First-principles data

We ran HSE06 on hexagonal LiBeSb [P6$_3$mc] and found that its computed band gap is 1.33 eV.
We ran r2SCAN on LaNi3Cu2 [P6/mmm] and found that its bulk modulus is 136 GPa.
When Na3NiSbO5 [C2/m] is calculated with r2SCAN (remark: the magnetic order is undecided), the net moment is 0.00 μB per atom.
We ran PBEsol on MgTa3C4 [I4/mmm] and found that its computed band gap is 0.00 eV.